When Mg₃GeO₄ in Cm (at 9 GPa) is calculated with DFT (r2SCAN), the calculated min. direct gap is 3.217 eV.
We ran DFT-PBEsol on GaAl₂PAs₂ in Cm (-2.25% biaxial strain parallel to (001)) and found that its average electron effective mass is 0.33 m_0.